Simulation summary

| formula | symmetry | case | functional | remark | result |
|---|---|---|---|---|---|
| Sb2SSeI2 | Pm | sheet, 1 layer | TASK | - | theoretical smallest direct gap 2.295 eV |
| Sn3PtS8 | R-3m | sheet, 1 layer | TM | - | electron affinity 4.84 eV |
| ordered Zr₀.₂₅Ti₀.₇₅AuIn₂ | I4/mmm | - | vdW-DF2 | doubtful: it includes the strain energy of another functional's geometry | energy of mixing from TiAuIn2 and ZrAuIn2 in the P4/mmm structure 2.137 meV/atom |
| Ca₂PdCuP₂ | P6̄m2 | Mg substitutional on Ca (Mg(Ca)), 1 out of 18 | PBEsol | - | density of states within about 0.4 eV of the Fermi level 0.219 states/eV per atom |